DFT results

1. Li3Nb6O11 (P-3m1): r2SCAN meta-GGA ΔHf -2.51 eV atom⁻¹
2. LaSn3Si3 (P-1): r2SCAN meta-GGA computed VBM–CBM gap 0.00 eV
3. In3Te4Br (Cm): r²SCAN+rVV10 modulus of rigidity (G) 10 GPa, E-modulus 27 GPa
4. CrMoO3(011) surface (P2/c): r²SCAN+U ionization potential (IP) 4.67 eV
5. GaSi5 (P-3m1): r2SCAN meta-GGA ΔHf 0.03 eV atom⁻¹
6. Th2HfO6 (P2/c): r2SCAN meta-GGA ρ_calc 9.78 g/cm3, energy relative to the most stable decomposition products 42 meV per atom, cohesive energy 7.94 eV atom⁻¹
7. AuSnBO4 (P1): r²SCAN+rVV10 (remark: the magnetic order is undecided) net spin moment 0.00 μ_B/atom
8. delafossite copper(I) ferrite (R-3m): r²SCAN+U+rVV10 bulk modulus 163 GPa [observed: bulk modulus = 156 GPa (delafossite, powder, 3rd-order Birch-Murnaghan fit, high-pressure XRD)]